DFT results

## Ge (Fd-3m, no. 227), primary Ge recoil, single 51.4 eV recoil along [-0.04 -0.73 1] in a 144-atom cell at 0 K, 4-fold Ge coordination, launched 35° from the vector to a bonded neighbour, initial line of flight passing 0.6 Å from the Ge atom 4.0 Å ahead
HSE06 on r2SCAN geometries results
remark: not checked against measurements
stored energy of the relaxed damage: 6.45 eV

## α-AlF3(01-12) with one added AlF3 unit, ligand transfer F* + BCl3 → Cl* + BFCl2, which hands Cl to the added Al atom (originally bonded to 5 F; already with 2 Cl in place of as many F), 1.92 nm² cell
transition-state theory on r2SCAN+rVV10 results
remark: this method missed its lab check on barriers; a higher saddle may lie on the way; the barrier may be largely the molecule's release from another site
log10(rate/s⁻¹) per free site, from the gas at 1 Torr and 250 °C: -4.1
log10(rate/s⁻¹) per free site, from the gas at 1 Torr and 350 °C: -3.2
log10 of the rate constant (s⁻¹) from the adsorbed state at 150 °C: -5.5
log10 of the rate constant (s⁻¹) from the adsorbed state at 250 °C: -1.9
log10 of the rate constant (s⁻¹) from the adsorbed state at 350 °C: 0.6

## solid Hf(C7H13N2)2(NMe2)2 (C7H13N2 has SMILES CN=C(C)C=C(C)[N-]C), molecular crystal, space group P21/c, 4 formula units per primitive cell, hypothetical packing copied from the Zr analogue
r2SCAN+rVV10//rev-vdW-DF2 results
remark: the same calculation in rev-vdW-DF2 missed its lab check on differences between like compounds
static sublimation energy without vibrational contributions: 143.7 kJ/mol
Δ_subH at 298 K (approximated by static Δ_subE − 2RT): 138.8 kJ/mol

## reaction MoOCl4(g) + 3/2 N2H4(g) → Mo(s) + 3/2 N2(g) + 4 HCl(g) + H2O(g)
RPBE//rev-vdW-DF2 results
remark: this method missed its lab check, putting depositions too far uphill
electronic contribution to the reaction energy: 0.08 eV
Gibbs free energy change at 200 °C for gaseous reactants and products each at 1 bar: -3.07 eV
Gibbs free energy change at 300 °C for gaseous reactants and products each at 1 bar: -3.62 eV
Gibbs free energy change at 400 °C for gaseous reactants and products each at 1 bar: -4.16 eV

## InGaZnO4 (amorphous), 24 Zn atoms, pristine structure from quench run 5
DFT (r2SCAN) results
remark: not checked against measurements; a learned potential made the glass
atom-to-atom spread (1σ) of the initial-state Zn 1s shift: 0.25 eV
minimum minus mean Zn 1s binding energy in the initial-state approximation: -0.52 eV
maximum initial-state Zn 1s CLS (site BE minus the atoms' mean BE): 0.74 eV

## a-SiO2 slab with 4.1 surface OH per nm², reaction Ru(chd)(CO)3 → Ru(chd)(CO)2* + CO (Ru(chd)(CO)3 = tricarbonyl(1,3-cyclohexadiene)ruthenium) at a full inhibitor layer of butylphosphonic acid (bound by BuPO3H2 + OH* → PC4H10O3* + H2O; 3.4 per nm²), surface cell area 1.45 nm²
HSE06-D3(BJ)//r2SCAN+rVV10 results
remark: not checked against measurements; from a constrained structure, not a true saddle; one patch of a glass that a learned potential made; the slab has a lower form
transition-state energy relative to the separated reactants: 3.72 eV
activation energy Ea referenced to the adsorbed state: 4.48 eV
change in transition-state energy due to the inhibitor (inhibited − uninhibited, most favorable site on each): 2.93 eV

## gamma-MoNi3, DFT-r2SCAN optimised structure, a0 < c0 < b0
LAK + Boltzmann transport with a constant mean free path results
remark: the same calculation in r2SCAN missed its lab check; a component's sign depends on the scattering that is assumed; so anisotropic that a polycrystal's value can lie far from the mean
295 K ordinary Hall coeff. (low field, B along a, − for electrons, + for holes): 0.366 ×10⁻¹⁰ m³/C
initial slope dρ_H/dB of the ordinary Hall resistivity for B ∥ b at 295 K (negative if electron-like): 1.50 ×10⁻¹⁰ m³/C
normal Hall coefficient at 295 K in a weak magnetic field parallel to c (negative for n-type conduction): -0.067 ×10⁻¹⁰ m³/C
ordinary ⟨RH⟩ (295 K, B → 0, orientation average): 0.600 ×10⁻¹⁰ m³/C

## tetragonal (P42/nmc) ZrO2 with Gd on 12.5% of the cation sites and compensating vacancies on 3.12% of the O sites, clamped to the polar phase's (111) plane at -2% biaxial strain, in its own lowest orientation, one quasi-random Zr28Gd4O62 cell
r2SCAN+rVV10 results
remark: the tetragonal cell is distorted, and is tetragonal only on average
cell volume normalized per cation site: 33.86 Å³
in-plane film stress, averaged over the two in-plane directions (tensile > 0): -2.7 GPa

## the reactant complex of the gas-phase reaction Si(OCH3)3(CH2CH2CH3) + Si(OH)(NH2)3 → Si(NH2)3(OSi(OCH3)2(CH2CH2CH3)) + CH3OH, singlet; second reactant: a molecular model of a silanol on nitride; surface modeled: silicon nitride
ωB97X-D3(BJ) results
Si–O distance (bond broken in the reaction): 1.64 angstrom
bond order (Mayer) of the Si–O bond broken on going from reactants to products: 1.12
H–O distance (bond broken in the reaction): 0.97 angstrom
bond order (Mayer) of the H–O bond broken on going from reactants to products: 0.92
Si-O internuclear distance for the bond formed in going from reactants to products: 3.77 angstrom
Si–O Mayer BO (bond made in the reaction): 0.00

## otherwise unpassivated Si(001)-(2×1), reaction SiH3* → SiH2* + H* (decomposition of an adsorbed fragment; the group's H moves to a surface Si atom that is bonded to its site, and its Si atom bonds to a surface Si atom that is bonded to its site) at neighbouring atoms of two dimers in one row (Si-SiH3 and Si-H), 2.36 nm² supercell
r2SCAN+rVV10 results
remark: a state with two lone dangling bonds may have a lower, spin-polarized form
ZPE correction to the reaction energy: 0.00 eV

## gas-phase reaction InH2(NEtMe) → InH(NEtMe) + H
PBE0-D3(BJ) results
d_reactant(In-H), leaving ligand: 1.718 angstrom
total Wiberg-Mayer bond order to the leaving ligand: 0.93
k_rel (relaxed force constant) of the bond undergoing dissociation: 192 N/m
atoms-in-molecules (AIM) charge on the leaving ligand in the reactant: -0.36 e
electronic dissociation energy with fragments kept at their geometries in the reactant: 305 kJ/mol

## [Hg(OH)(H2O)3]+ in aqueous media, seesaw geometry, singlet state
ωB97M-V/SMD//B3LYP-D4 with 12 explicit outer waters results
mean total intrinsic atomic orbital (IAO) charge of the outer-shell waters: 0.28 e

## S_Al at the Σ5 (210)[001] STGB of CsCl-type RuAl, A = 1.19 nm² per solute
RPBE results
remark: not checked against measurements
Rice-Wang embrittlement energy per solute atom, signed negative for embrittlers and positive for cohesion enhancers, solute at its lowest-energy site on either fracture surface: -0.99 eV

## interstitial oxygen just below the silicon-terminated (111) surface of C54-phase TiSi2, axes a < b < c, the most weakly bound atom of an adsorbed layer of 10.3 O atoms/nm² (7 per cell), with the others left on the surface, most stable site up to 2.15 Å deep
rev-vdW-DF2 results
remark: the clean surface is partly reconstructed; metastable, as a structure with another adatom moved lies lower
O vibrational frequency (lowest of three modes, frozen lattice): 342 cm^-1
middle of the three vibrational frequencies of O (host atoms fixed): 350 cm^-1
frozen-host frequency of the hardest of the three vibrational modes of the oxygen atom: 509 cm^-1

## S-substituted wurtzite ZnO(10-10) (6.0 O per nm² replaced, starting from the bare surface), 1.34 nm² supercell
r2SCAN+rVV10 results
remark: from a provisional projection
mean S-Zn ICOHP for added S bonded to 4 Zn: -1.90 eV
average S–Zn ICOBI of added S atoms coordinated to 4 Zn: 0.31

## free-standing ZrO2 slab (parent phase: polar orthorhombic Pca21, orientation: (111), cation layers: 5), c is the polar axis, O adatoms bound as peroxide, 1 per 46 Å² on each surface
one-shot HSE06 on r2SCAN+rVV10 orbitals and geometries results
remark: not checked against measurements; it may have no barrier to the lower form; only metastable; the k-mesh can miss a band edge
ionisation energy of the positively polarised face: 5.98 eV
ionisation potential at the negatively polarised face: 7.84 eV
electron affinity E_vac − EC on the side with positive bound polarization charge: 2.59 eV
depth of the conduction band minimum below the vacuum level of the negative polar face: 4.46 eV
calculated band-gap energy (counting any surface states): 3.38 eV

## (0001) face of ruthenium with 25% of its hcp hollows filled by oxygen in a 2×2 superstructure, N atom (in H3N2; bonded to H and N, and to 2 Ru of the surface) of the adsorbed product of the step N2H4 → NHNH2* + H* (N2H4 dissociates at a bond to H), adsorption density 0.99 nm⁻²
r2SCAN on r2SCAN+rVV10 geometries results
remark: the product may have lower forms
N Bader charge (ground state): -0.72 e
Bader atomic charge q(N) in the core-hole final state, hole charge counted: -0.82 e
adsorbate's uptake of Bader electrons in response to core ionisation (overstates the charge transfer): 0.69

## scission of chemisorbed RuO3(OH) into adsorbed RuO3 and adsorbed OH on CsCl-type RuSi(110) with Ru/Si termination
rev-vdW-DF2 results
remark: this method missed its lab check; the surface itself rearranges; only an estimate, as no saddle converged; a reactant or product has no intact minimum
forward barrier Ea,fwd, referenced to the adsorbed reactant: 0.66 eV

## SiC (P63mc), interstitial H at the threading edge (a-type) dislocation, 4H polytype, Burgers vector 1/3⟨11-20⟩, line along [0001], glide plane (1-100), lowest core structure found, one defect per 10.1 Å of line
DFT (r2SCAN) results
remark: this method missed its lab check in Si; may not be converged with the cell's size; a better reconstructed core would probably bind less
dislocation binding energy for a Fermi level 0.69 eV above the valence band maximum, positive if attractive: 3.29 eV
dislocation binding energy for a Fermi level 1.38 eV above the valence band maximum, positive if attractive: 4.02 eV

## neutral Se atom interacting with a neutral Rh atom in vacuum, lowest unrestricted SCF solution located
scalar-relativistic r2SCAN results
spin-squared expectation value ⟨S²⟩ at 1.3 Å: 3.76
spin-squared expectation value ⟨S²⟩ at 1.4 Å: 3.76
spin-squared expectation value ⟨S²⟩ at 1.5 Å: 0.76
spin-squared expectation value ⟨S²⟩ at 1.6 Å: 0.76
spin-squared expectation value ⟨S²⟩ at 1.8 Å: 3.75
spin-squared expectation value ⟨S²⟩ at 2 Å: 3.76

## amorphous indium gallium oxide with an atomic In:Ga ratio of 1:1, O atom (bonded to 1 In and 2 Ga; 3.60 Å from the defect) at an O vacancy holding two H (charge +2; as one H on metal and a hydroxyl; the missing O was bonded to 1 In and 2 Ga; nearest metals Ga at 1.6 Å, In at 2.1 Å, Ga at 2.7 Å, Ga at 3.0 Å and In at 3.2 Å)
HSE06 on r2SCAN geometries results
remark: such values missed their lab check; a learned potential made the glass
C_Q(¹⁷O): 5.49 MHz

## SiH3(NMe2) adsorbed on hydroxylated anatase TiO2(001), with 4.7 terminal OH per nm², coverage 0.78 per nm², intact
rev-vdW-DF2//r2SCAN+rVV10 results
remark: not checked against measurements; the real surface's reconstruction is left out
ΔE_ads (negative means binding): -0.67 eV

## gas-phase reaction Al(CH3CH(CH3)O)(CH3)2 → Al(CH3CHO)(CH3)2 + CH3
r2SCAN+rVV10//PBE0-D3(BJ) results
remark: not checked against measurements
enthalpy of reaction at 298 K: 320.5 kJ/mol

## gas-phase dissociative ionization e⁻ + SnMeCl3 → SnCl3 + CH3⁺ + 2 e⁻
r2SCAN-D4//ωB97X-D3(BJ) results
remark: not checked against measurements
0 K thermochemical threshold energy: 12.75 eV

## SiO2 on relaxed Si0.5Ge0.5(001), O atom (bonded to 2 Si at 1.61 to 1.69 Å with an angle of 117°; 3.0 Å from the defect's centre; 0.4 Å into the amorphous SiO2 from the interface) at a Ge dangling bond (backed by two Si and one Ge) (charge -1; 1.0 Å into the Si0.5Ge0.5 from the interface) in a stack
r2SCAN ΔSCF on HSE06 geometries results
remark: atoms' shifts narrowly missed their lab check; one small model of the interface; the alloy is an ordered stand-in
O 1s chemical shift from the average binding energy in the bulk-like region of the amorphous SiO2 in the absence of the defect: -1.91 eV

## the gas-phase dissociation GaMe(NEt2) → Ga(NEt2) + CH3
ωB97M-V//ωB97X-D3(BJ) results
remark: not checked against measurements
0 K bond dissociation energy: 1.05 eV

## gas-phase dissociation SiCl2(NMe3)⁻ (in loosely held pieces) → SiCl(NMe3)⁻ (as loosely held pieces) + Cl
ωB97M-V//ωB97X-D3(BJ) results
remark: not checked against measurements
ΔE of dissociation at 0 K: 4.45 eV

## argutite (GeO2), As_Ge-H_i associate, ground-state structure at each charge state q
hybrid DFT (HSE06) results
remark: the pair may not be bound; not checked against measurements
lowest principal value of the force dipole tensor at defect charge q = +2, Fermi level at the top of the valence band (positive when it dilates the crystal): 2.0 eV
median eigenvalue of Pij for q = +2 and EF = Ev (positive = lattice expansion): 2.2 eV
most positive principal value of the elastic dipole tensor for charge state +2, Fermi level pinned at the VBM (positive for an expansive defect): 9.0 eV

## bare W(110), C atom (bonded to O and Mo, and to 3 W of the surface; one of 3 alike) of intact adsorbed Mo(CO)6, coverage 0.88 per nm²
RPBE ΔSCF on r2SCAN+rVV10 geometries results
remark: not checked against measurements; at best metastable, as a reacted form is lower
C 1s core-level shift (work function of the adsorbate-free surface added) with respect to C bound to O and Mo in gaseous molybdenum hexacarbonyl: -3.79 eV

## monoclinic Ga2O3, Al_Ga-O_i associate, charge +1, spin 1/2, on the Ga site with 6 O at a mean 2.00 Å, about C1 symmetry, nucleus: Ga with 6 O at 1.91 to 2.09 Å, 2.91 Å from the atom with the most spin
DD-PBE0 on HSE06 geometries results
⁶⁹Ga quadrupole coupling constant: -14.0 MHz
site spin magnetisation (Voronoi-cell integration): -0.002 electrons

## Zr5AlSn3 intermetallic (P6_3/mcm, no. 193), r2SCAN lattice parameters and atomic positions
HSE06 + Boltzmann transport with a constant relaxation time results
remark: the same calculation in r2SCAN missed its lab check on Hall coefficients for a constant mean free path; so anisotropic that a polycrystal's value can lie far from the mean
295 K ordinary Hall coeff. (low field, B along a, − for electrons, + for holes): -0.907 ×10⁻¹⁰ m³/C
normal Hall coefficient at 295 K in a weak magnetic field parallel to c (negative for n-type conduction): 3.24 ×10⁻¹⁰ m³/C
ordinary ⟨RH⟩ (295 K, B → 0, orientation average): 0.477 ×10⁻¹⁰ m³/C

## substitutional N at the O site in a-InGaZnO with In:Ga:Zn = 5:1:3, O site, original bond lengths 1.99 Å (Zn), 2.05 Å (In), 2.09 Å (In)
hybrid DFT (HSE06) results
remark: a learned potential made the glass; not checked against measurements, and a related check on crystals missed; one site in one model
O vacancy filling energy relative to ½N2 (q = 0 empty, q = -1 filled, EF at the CBM, negative if exothermic): 1.89 eV
O vacancy filling energy relative to ½N2 (q = +2 empty, q = -1 filled, EF at the CBM, negative if exothermic): 1.85 eV